h-BN, (B_N + Al_B) complex, at the measured lattice, charge +3, spin 1/2, about Cs symmetry, nucleus: B with 3 N at 1.43 to 1.55 Å, 2.47 Å from the atom with the most spin | PBEsol on HSE06 geometries | isotropic ¹¹B hyperfine coupling a: 12.6 MHz | axial ¹¹B hyperfine coupling b (A∥ = a + 2b): -1.05 MHz | quadrupole coupling eQVzz/h of ¹¹B: 3.28 MHz | net spin on the atom (in its Voronoi cell): 0.029 electrons